First-principles data

| Formula | System | Method | Remark | Ir 4f7/2 binding energy (referenced to the Fermi level, calibrated to one measured line) [eV] | XPS chemical shift of Ir 4f7/2 from the substrate component [eV] |
|---|---|---|---|---|---|
| clean Ir(111) | surface Ir atom (bonded to 9 Ir, and to C of the adsorbate; 0.1 Å above the adsorbate-free surface's top heavy atom) beside the adsorbed product of the step NMe2* → MeN=CH2* + H* (earlier: NMe2 is adsorbed alone), adsorbed at a surface density of 0.98 × 10¹⁴ per cm² | RPBE ΔSCF on r2SCAN+rVV10 geometries | its lab check passed, but had no case like this; the product may have lower forms | 60.51 | -0.29 |